{"formula": "low-density a-InGaZnO4 (ρ = 4.75 g/cm³)", "case": "hydroxyl's O at interstitial H (charge +1)", "xc": "r2SCAN with half a core hole", "remark": "such values missed their lab check; a learned potential made the glass; some sites aren't minima in HSE06; some sites include a lasting rearrangement of the glass", "O K-edge XAS center-of-mass shift vs. the same atom with no defect (avg. of the 3 sites with 2 O–In and 1 O–Ga bonds) [eV]": 1.48, "O K-edge XAS centroid shift versus the same atom in the defect-free cell, averaged over 3 sites with 3 In neighbours [eV]": 1.51, "O K-edge XAS center-of-mass shift vs. the same atom with no defect (avg. of the 3 sites with 1 O–In and 1 O–Ga bonds) [eV]": 1.44, "site-matched ΔE_c of the O K edge relative to the pristine host, averaged over 4 sites bonded to 1 In, 1 Ga and 1 Zn [eV]": 1.26, "O K-edge XAS center-of-mass shift vs. the same atom with no defect (avg. of the 7 sites with 1 O–In and 2 O–Zn bonds) [eV]": 1.34}
{"formula": "amorphous In-Ga-Zn oxide (In:Ga:Zn = 1:1:2)", "case": "hydroxyl's O at interstitial H (charge +1)", "xc": "LAK with a full core hole on r2SCAN geometries", "remark": "such values missed their lab check; a learned potential made the glass; some sites include a lasting rearrangement of the glass", "O K-edge XAS center-of-mass shift vs. the same atom with no defect (avg. of the 3 sites with 1 O–In and 1 O–Ga bonds) [eV]": 0.87, "site-matched ΔE_c of the O K edge relative to the pristine host, averaged over 3 sites bonded to 1 In, 1 Ga and 1 Zn [eV]": 1.07, "O K-edge XAS center-of-mass shift vs. the same atom with no defect (avg. of the 9 sites with 1 O–In and 2 O–Zn bonds) [eV]": 0.90, "O K-edge XAS centroid shift versus the same atom in the defect-free cell, averaged over 3 sites with 3 Zn neighbours [eV]": 0.93}
{"formula": "amorphous indium zinc oxide with an atomic In:Zn ratio of 1:1", "case": "O atom (of those within 4 Å) whose 1s level changes most at an O vacancy (charge +2)", "xc": "LAK with a full core hole on r2SCAN geometries", "remark": "such values missed their lab check; a learned potential made the glass; some sites aren't minima in HSE06; some sites include a lasting rearrangement of the glass", "O K-edge absorption centroid shift relative to the same atom without the defect, averaged over 32 sites [eV]": -0.07, "lowest value over 32 sites of the oxygen K-edge X-ray absorption centroid shift, referenced to the same atom without the defect [eV]": -0.76, "defect-induced shift of the O K-edge XAS centroid for the same atom (highest of 32 sites) [eV]": 0.35, "site-to-site variation in the centroid shift of the oxygen K-edge absorption spectrum (1σ, 32 sites) [eV]": 0.25, "O K-edge XAS center-of-mass shift vs. the same atom with no defect (avg. of the 9 sites with 2 O–In and 2 O–Zn bonds) [eV]": -0.07, "O K-edge XAS centroid shift versus the same atom in the defect-free cell, averaged over 4 sites with 3 In neighbours [eV]": 0.11}
{"formula": "amorphous In-Zn oxide (In:Zn = 1:2)", "case": "hydroxyl's O at interstitial H (charge +1)", "xc": "r2SCAN with a full core hole", "remark": "such values missed their lab check; a learned potential made the glass; some sites aren't minima in HSE06; some sites include a lasting rearrangement of the glass", "O K-edge absorption centroid shift relative to the same atom without the defect, averaged over 27 sites [eV]": 0.97, "lowest value over 27 sites of the oxygen K-edge X-ray absorption centroid shift, referenced to the same atom without the defect [eV]": 0.61, "defect-induced shift of the O K-edge XAS centroid for the same atom (highest of 27 sites) [eV]": 1.31, "site-to-site variation in the centroid shift of the oxygen K-edge absorption spectrum (1σ, 27 sites) [eV]": 0.18, "O K-edge XAS centroid shift versus the same atom in the defect-free cell, averaged over 3 sites with 2 In neighbours [eV]": 0.89, "O K-edge XAS center-of-mass shift vs. the same atom with no defect (avg. of the 6 sites with 2 O–In and 1 O–Zn bonds) [eV]": 1.04}